First-principles data

compound  symmetry  functional  total energy minus that of the C2/m configuration in which 39% of pairs are unlike [meV per atom]
Sn<sub>3</sub>S<sub>4</sub>Se<sub>2</sub>  Cm, monoclinic  PBE+D3(BJ)  1.209